DFT results

* Be4 Mg1 N4 Zn1 (P2/m, no. 10): HSEsol formation energy -0.99 eV per atom
* Ni3(BO3)2 (Pnnm): r²SCAN+U formation energy -1.90 eV per atom